Calculated properties

Formula & Space group & Theory & Modulus of rigidity (G) [GPa] & Young modulus [GPa] \\
\hline
TlYSe$_2$ & R-3m, no. 166 & r2SCAN+rVV10 & 27 & 67 \\